Calculated properties

At the r2SCAN level, Nb on Si's site at the 30° Shockley partial in Si [Fd-3m] (Burgers vector 1/6⟨112⟩, line along ⟨110⟩, glide plane (111), core structure: glide set, with its core atoms paired along the line, one defect per 15.4 Å of line) shows a dNN(Nb), bulk, q = 0 of 2.51 Å, a net charge on the niobium atom from Löwdin population analysis, for the bulk defect with total charge 0 of 0.60 e, a m_Hirshfeld(Nb) in the bulk, q = 0 of 0.73 Bohr magnetons and a relaxation volume in the bulk, charge state 0 of 10.0 Å^3. According to r2SCAN, Nb on Si's site at the C core of the basal 90° Shockley partial in SiC [P63mc] (4H polytype, Burgers vector 1/3⟨1-100⟩, line along ⟨11-20⟩, glide plane (0001), core structure: glide set, with the single-period reconstruction, one defect per 12.3 Å of line) has a distance between Nb and its closest neighboring atom at the core, charge 0 of 1.93 Å, a Löwdin charge on Nb at the dislocation core in charge state 0 of 1.14 e, a local magnetic moment of Nb at the dislocation core, charge state 0 (Hirshfeld partitioning) of 0.07 Bohr magnetons, a distance from the dislocation core center to the most stable site, q = 0 of 1.5 Å and a ΔV/V (Voronoi) of its most favorable site in the clean core (q = 0) of 2.1 %. At the r2SCAN level, one excess Nb atom in hydrogenated a-SiN at 20 at.% H (charge +3 e, most stable site in each amorphous cell, cell-averaged) (remark: this method missed its lab check; the glass is a bond-switching model; the guest binds to a flaw of the glass in some cells) shows a dNN of Nb of 1.99 Å.